First-principles data

When the band of the O-H stretch of hydrogen-bonded OH bonded to Hf (one mode per cell) at the reacting site before the step O-H* + HfCl4 → O-HfCl3* + HCl on amorphous HfO₂ with a surface OH density of 6.7 nm⁻² (1.2 nm² per periodic cell) is calculated with PBEsol (remark: one small patch, and a learned potential made the glass), the mean length of the stretching bonds is 0.985 Å.
When a 6-atom tin cluster adsorbed on the hydrogen-passivated 4H-SiC(0001) surface (one H per outermost Si) (lowest-energy flat-lying configuration) is calculated with r2SCAN+rVV10, the shortest Sn-Sn distance within the cluster is 2.80 Å, the shortest distance to a surface H atom is 3.15 Å, the net Bader charge on the cluster is 0.09 e, the net Hirshfeld spin moment on the cluster is 1.8 μB and the adhesion energy against the free cluster frozen in this shape (positive if bound) is 0.75 eV.
We ran HSE06-D3(BJ)//r2SCAN+rVV10 on the reaction La* + 3 Cl* + 2 SMe2(g) → La vacancy + LaCl3(SMe2)2(g) at a top La atom (originally bonded to 8 Cl) on LaCl3(10-10) (1.96 nm² cell) (remark: not checked against measurements) and found that its overall reaction energy per atom removed is 3.04 eV.
When the Ga–Al complex (Ga_{Si}–Al_{Si}) in α-quartz SiO₂ [No. 154] (charge -1, spin 1/2, about C1 symmetry, nucleus: Ga with 4 O at 1.78 to 1.90 Å, part of the defect, 1.9 Å from the atom with the most spin) is calculated with r2SCAN on HSE06 geometries, the quadrupole coupling eQVzz/h of ⁶⁹Ga is 30.0 MHz and the net spin on the atom (in its Voronoi cell) is -0.007 electrons.
We ran r2SCAN molecular dynamics on the recoil ejection of N from the surface of initially bare Cu(111), then modified (added N: 9.1 per nm²) (kick along the outward normal to the N atom, which has 3 N-Cu bonds to the surface and is outermost, 0.66 nm² cell at 0 K) (remark: this method missed its lab check on differences between elements' cohesive energies; from the kinematics of one elastic head-on hit from behind, so not a sputtering threshold) and found that its minimum He ion energy to give the threshold recoil is 8.10 eV, its minimum Ne ion energy to give the threshold recoil is 5.79 eV, its minimum Ar ion energy to give the threshold recoil is 7.28 eV, its minimum Kr ion energy to give the threshold recoil is 11.4 eV, its minimum Xe ion energy to give the threshold recoil is 16.1 eV and its minimum electron energy to give the threshold recoil is 34.6 keV.
When HCOO* on Rh(100) (slab cell with a surface area of 1.16 nm²) is calculated with rev-vdW-DF2, the work function (5.2 per nm²) is 4.29 eV, the mean Bader charge per adsorbate (5.2 per nm²) is -0.52 e, the work function (6.9 per nm²) is 4.01 eV, the mean Bader charge per adsorbate (6.9 per nm²) is -0.49 e, the work function (7.7 per nm²) is 5.50 eV and the mean Bader charge per adsorbate (7.7 per nm²) is -0.46 e.
When Si3Ge (P-4m2) with P on 0.521% of the Si sites (1.9×10²⁰ cm⁻³) (ordered alloy, periodic array of neutral dopants, site beside 4 Si, at the undoped r2SCAN lattice, site symmetry -42m, no spin-orbit coupling) is calculated with LAK on r2SCAN geometries (remark: not checked against measurements; another form is close in energy, and other methods may prefer it), the band velocity relative to the undoped band's (corrected for the array's band folding, at the Fermi surface) is 1, the spectral weight kept by the unfolded band (at the Fermi surface) is 98 %, the share of the band on P (at the Fermi surface) is 0.9 % and the share of the band on the replaced atom before doping (at the Fermi surface) is 0.3 %.
When an In atom (bonded to 5 O at 2.07 to 2.23 Å) in non-crystalline In₂O₃ (melt-quench model no. 6, without defects) is calculated with r2SCAN (remark: such values missed their lab check, which had only other elements; a learned potential made the glass; the sign means little, as η is near 1), the quadrupole coupling C_Q of ¹¹⁵In is 228 MHz and the field-gradient asymmetry η is 0.91.
We ran r2SCAN+rVV10 with HSE06 band edges on vanadium (V, which isn't a vacancy) on Mg's site in Mg3CdTe4 [P-43m] (an ordered alloy) (remark: spin-orbit coupling matters here, and is left out; less sure for a partly filled d or f shell; the host's gap may be too narrow; this method missed its lab check) and found that its transition level above valence band (+1/0) is 1.26 eV and its transition level below conduction band (+1/0) is 1.50 eV.
We ran rev-vdW-DF2//r2SCAN+rVV10 on the reaction Sc(en)* + 3 F* → Sc vacancy + ScF3(en)(g) (en = ethylenediamine) at a top Sc atom (originally bonded to 5 F) on ScF₃(100) at its fivefold site (1.62 nm² slab cell) (remark: not checked against measurements; includes a rearrangement of the surface; the vacancy's form may be peculiar to r2SCAN+rVV10) and found that its desorption energy of the etch product is 5.28 eV.
When a Zn atom (with a share of the trapped electrons; neighbours O at 1.96 and 1.98 Å; nearest metal Zn at 2.53 Å; 1.5 Å from the defect) at an O vacancy (charge 0; the missing O was bonded to 4 Zn; nearest metals Zn at 1.2 Å, Zn at 1.5 Å, Zn at 2.6 Å, Zn at 3.0 Å and Zn at 3.0 Å) in amorphous ternary oxide containing indium and zinc in a mole ratio of 1 to 3 is calculated with r2SCAN (remark: such values missed their lab check; a learned potential made the glass; it may ionize in a larger cell; includes a lasting rearrangement of the glass), the quadrupole coupling C_Q of ⁶⁷Zn is 39.3 MHz and the field-gradient asymmetry η is 0.30.
We ran DD-r2SCAN on the Si–C complex (Si_{Zr}–C_{O}) in monoclinic ZrO₂ (global-minimum configuration found for each charge state) (remark: not checked against measurements) and found that its lowest principal value of the elastic dipole (positive if it expands the crystal) (charge -2, Fermi level at the valence band top) is 0.8 eV, its middle principal value of the elastic dipole (positive if it expands the crystal) (charge -2, Fermi level at the valence band top) is 14.1 eV and its highest principal value of the elastic dipole (positive if it expands the crystal) (charge -2, Fermi level at the valence band top) is 17.3 eV.
When one impact of a neutral 25 eV F atom on Si(100)-(2×1) with Cl-saturated dimers (1 Cl on each dimer Si) (normal incidence, aimed 0.1 Å from the highest Si atom, on a line passing 0.75 Å from an Cl 1.9 Å above the top and 0.10 Å from an Si at the top, slab at 0 K) is calculated with r2SCAN molecular dynamics (remark: not checked against measurements; one trajectory, not a mean), the kinetic energy of the Cl ejected from the front is 4.35 eV and the exit angle of the Cl ejected from the front (from the normal) is 49 degrees.
When a Si dangling bond (backed by two Si and one Ge, a model of the Pb1 centre) near the interface of SiO₂ on biaxially strained Si₀.₅Ge₀.₅(001) (in-plane lattice constant of Si) (1.0 Å into the Si0.5Ge0.5 from interface 1, total charge -1, reaction: Si-H + H in a bond of the channel → bare Si + H2) is calculated with r2SCAN + harmonic transition-state theory (remark: one path at one site in one model; the bonds that change differ from those named; only H's modes are counted; no tunnelling; the same calculation in HSE06 missed its lab check), the kinetic isotope effect on the forward rate, hydrogen over deuterium (at 125 °C) is 3.5 and the kinetic isotope effect on the forward rate, hydrogen over deuterium (at 400 °C) is 2.2.
When BP (F-43m) with Si on 6.25% of the P sites (2.7×10²¹ cm⁻³) (periodic array of neutral dopants, at the undoped r2SCAN lattice, no spin-orbit coupling) is calculated with HSE06 on r2SCAN geometries (remark: not checked against measurements), the Fermi level below the valence band edge (undoped host with as many holes in jellium) is 0.577 eV.
When Mg_2 on TiN(111):F, with F in all sites of the next N layer (lowest-energy structure found, unreacted with the surface) is calculated with PBEsol (remark: the same calculation in r2SCAN+rVV10 missed its lab check; an idealized termination), the binding energy per atom against isolated adatoms (positive if bound) is 0.28 eV, the energy to detach one atom as an isolated adatom is 0.56 eV, the energy per atom relative to the bulk metal is 1.39 eV and the binding energy per atom against free atoms (positive if bound) is 0.32 eV.
We ran r2SCAN+rVV10 on the reaction HCl(g) → HCl(surface, split or whole) on SrTiO₃(001) (tetragonal, TiO₂-terminated), bare before adsorption of 9.9 HCl per nm² (1.21 nm² slab cell) (remark: not checked against measurements; a rebuilt layer, which a real surface needn't reach) and found that its mean reaction energy (from zero up to this coverage) is -1.28 eV and its mean reaction energy (from 7.4 per nm² up to this coverage) is -0.50 eV.
We ran rev-vdW-DF2 on a 3-atom Ru cluster adsorbed on H-passivated Ge(100)-2×1, one H bonded to every dimer atom (lowest-energy motif found, surface reactions not excluded) (remark: the same calculation in r2SCAN+rVV10 missed its lab check; it reacts with the surface, and a lower structure may well be missing) and found that its binding energy per atom against isolated adatoms (positive if bound) is 0.19 eV.
We ran HSE06 on a Rh substitutional on Mg (Rh_{Mg}) in MgO (charge 0, spin 1/2, about D4h symmetry, nucleus: O with 5 Mg at 1.98 to 2.09 Å and 1 Rh at 2.28 Å, 2.28 Å from the atom with the most spin, mean of 2 alike) and found that its isotropic ¹⁷O hyperfine coupling a is -78.0 MHz, its axial ¹⁷O hyperfine coupling b (A∥ = a + 2b) is -15.2 MHz, its quadrupole coupling eQVzz/h of ¹⁷O is -1.09 MHz, its field-gradient asymmetry η is 0.00, its net spin on the atom (in its Voronoi cell) is 0.091 electrons and its net s spin on the atom (in its PAW sphere) is 0.009 electrons.
When the step TiBr₄* + SiI₃* → TiBr₃* + SiBrI₃* on the Si-terminated (210) facet of TiSi (axes b < c < a) is calculated with r2SCAN+rVV10//rev-vdW-DF2 (remark: the same calculation in rev-vdW-DF2 missed its lab check; an adsorbate has partly split; close to its periodic image, so may depend on the cell's size), the activation barrier from the separately adsorbed reactants is 1.00 eV.
When an O atom (bonded to 3 In; 3.21 Å from the defect) at interstitial H (charge +1; as a hydroxyl; nearest metals In at 2.5 Å, In at 2.6 Å, Ga at 2.6 Å, In at 3.0 Å and In at 3.3 Å) in amorphous ternary oxide containing indium and gallium in a mole ratio of 2 to 1 is calculated with LAK on r2SCAN geometries (remark: such values missed their lab check; a learned potential made the glass), the quadrupole coupling C_Q of ¹⁷O is 4.85 MHz.
We ran r2SCAN on r2SCAN+rVV10 geometries on intact adsorbed Al(OiPr)3 on hydroxylated α-Al₂O₃(0001) slab carrying 15.3 bridging OH groups per square nanometer of surface (θ = 0.73 nm⁻²) and found that its shift of the vacuum level by the adsorbate (relative to the adsorbate-free surface) is 0.13 eV.
When a Zn atom (bonded to 5 O; to 4 O without the defect; 2.44 Å from the defect) at interstitial H (charge -1; as a hydroxyl; nearest metals Zn at 2.3 Å, Zn at 2.4 Å, Zn at 2.5 Å, In at 2.5 Å and Zn at 2.8 Å) in amorphous multicomponent oxide with In, Ga and Zn cations in a mole ratio of 5:1:6 is calculated with r2SCAN (remark: not checked against measurements; a learned potential made the glass; it may ionize in a larger cell; metals trap two of the electrons, and in HSE06 such forms are almost never as stable as charge +1; without the cell's charged background, about 0.2 eV higher per unit of positive charge; with the core hole its sign may differ), the initial-state Zn 1s binding-energy shift (relative to its element's mean in the defect-free film) is -0.11 eV and the initial-state Zn 1s binding-energy shift (relative to the same atom without the defect) is -0.50 eV.
We ran harmonic transition-state theory on rev-vdW-DF2 on the surface reaction Ni(CH₂CHCH₂)₂(ads) → Ni(CH₂CHCH₂)(CH₂CHCH)(ads) + H(ads) on NiSi(111) (Ni/Si termination, Ni precoverage 7.8 nm⁻²) (slab cell with a surface area of 1.16 nm²) (remark: this method missed its lab check on clean surfaces' barriers; the barrier may be far too high, as the path may not begin at the reactant's lowest pose; a lower path, on which other bonds change too, may exist; may be too fast, as any rise to the separated fragments isn't counted) and found that its log10 of the reaction probability per collision from the gas (300 °C) is 0.0.
We ran RPBE on H diffusion along the coincident-site Rh(111)/SiO₂(0001) heterointerface (O-terminated α-quartz SiO₂) (coincidence-site match of 13:4 surface cells, θ = 13.9°, SiO₂ strain -1.5%, -1.5%) (remark: the same calculation in r2SCAN missed its lab check; an idealized interface; some host atoms leave their sites in the lowest form; a lower state lies just beyond the searched zone) and found that its energy of the interstitial H above the most stable state of H there is 0.00 eV.
We ran r2SCAN on an O atom (bonded to 1 In, 1 Ga and 2 Zn; 2.93 Å from the defect) at interstitial H (charge +1; as a hydroxyl; nearest metals Zn at 2.4 Å, In at 2.6 Å, In at 2.7 Å, Zn at 2.9 Å and Zn at 3.0 Å) in amorphous multicomponent oxide with In, Ga and Zn cations in a mole ratio of 1:1:2 (remark: not checked against measurements; a learned potential made the glass; without the cell's charged background, about 0.2 eV higher per unit of positive charge; with the core hole its sign may differ) and found that its initial-state O 1s binding-energy shift (relative to its element's mean in the defect-free film) is -0.33 eV and its initial-state O 1s binding-energy shift (relative to the same atom without the defect) is 0.06 eV.
When the recoil ejection of ZnCl from the surface of a-InGaZnO₄ dosed with 6.0 HCl per nm², starting from the bare surface (outward normal kick, whole ZnCl moiety, anchored by 1 Zn-O and 2 Zn-Cl bonds, Zn 1.76 Å below the highest atom, 1.16 nm² cell, 0 K) is calculated with r2SCAN molecular dynamics (remark: not checked against measurements; may be off, as the trajectory didn't conserve energy well; a learned potential made the glass; the threshold for a recoil of one of its atoms alone could be quite different), the threshold recoil energy (at which the Zn leaves as ZnCl2) is 4.61 eV.
We ran ωB97X-D3(BJ) on the gas-phase conversion of SnClI to SnI₂ via protonolysis by HI with release of HCl and found that its activation entropy at 298 K and 1 bar (from separated reactants, singlet path) is -147.5 J/(mol K) and its zero-point contribution to the activation enthalpy (from separated reactants, singlet path) is -1.7 kJ/mol.
When an O atom (bonded to 1 In and 2 Ga; 3.83 Å from the defect) at interstitial H (charge -1; as H on metal; nearest metals In at 1.7 Å, Ga at 2.6 Å, In at 2.7 Å, Ga at 2.8 Å and Zn at 2.8 Å) in amorphous In-Ga-Zn oxide (In:Ga:Zn = 1:4:1) is calculated with r2SCAN (remark: such values missed their lab check; a learned potential made the glass; usually not the lowest form at this charge), the quadrupole coupling C_Q of ¹⁷O is 6.61 MHz and the field-gradient asymmetry η is 0.51.
We ran r2SCAN on an In atom (with a share of the trapped electrons; neighbours O at 2.12, 2.18, 2.21 and 2.23 Å; nearest metal Ga at 2.61 Å; 1.56 Å from the defect) at an O vacancy with one H 4.2 Å away (charge -1; as H on metal; the missing O was bonded to 2 In and 2 Ga; the metals nearest to the vacant site are In at 1.6 Å, Zn at 1.8 Å, Ga at 1.9 Å, Ga at 3.1 Å and Ga at 3.6 Å) in amorphous multicomponent oxide with In, Ga and Zn cations in a mole ratio of 2:3:1 (remark: a learned potential made the glass; it may ionize in a larger cell; metals trap two of the electrons, and in HSE06 such forms are almost never as stable as charge +1) and found that its gain of s electrons in the atom's sphere (relative to the same atom without the defect) is 0.14.
When the etch step (*Ge)(*Si)GeCl2 + Cl(g) → (*Ge)GeCl3 + *Si• (Cl• breaking the Ge-Si back bond, from the Ge side; once the site has reacted with 1 Cl2) on Cl-terminated Si₀.₅Ge₀.₅(100)-(2×1) surface with one Cl per dimer atom (at a site where one Ge atom starts bonded to Cl at 2.18, Cl at 2.27, Si at 2.44, Ge at 2.53 Å, 1.22 nm² cell) is calculated with transition-state theory on RPBE//r2SCAN+rVV10 (remark: r2SCAN+rVV10 missed its lab check on barriers; includes the strain of a crowded layer; one random arrangement of the alloy; semilocal DFT tends to lower or remove radicals' barriers; the path was followed in a higher electronic state; the saddle may be that of another motion), the log10 of the rate constant of crossing the barrier in s⁻¹ (from the adsorbed state, 25 °C) is 2.4 and the log10 of the rate constant of crossing the barrier in s⁻¹ (from the adsorbed state, 250 °C) is 6.7.
We ran r2SCAN on r2SCAN+rVV10 geometries on a surface Si atom (bonded to 3 Co and 2 Si, and to I and Ti of the adsorbate; level with the adsorbate-free surface's top heavy atom; one of 2 alike) beside intact adsorbed TiI4 on CoSi₂(111) (bare, Si-Co-Si termination) (θ = 0.91 nm⁻²) (remark: partly dissociated, with a bond stretched by over 18%; at best metastable, as a reacted form is lower) and found that its Bader charge of Si (ground state) is 0.51 e and its Bader charge of Si (with the core hole, counting its charge) is -0.42 e.